| Compound | Case | Functional | Remark | ¹⁷O NMR quadrupolar coupling parameter C_Q [MHz] |
|---|---|---|---|---|
| amorphous-phase InGaZnO4 | O atom (bonded to 1 In, 1 Ga and 1 Zn; 3.15 Å from the defect) at an O vacancy (charge +2; the missing O was bonded to 2 Ga and 1 Zn; nearest metals Ga at 2.3 Å, Zn at 2.4 Å, Ga at 2.4 Å, Ga at 3.1 Å and In at 3.5 Å) | LAK on r2SCAN geometries | such values missed their lab check; a learned potential made the glass | 4.03 |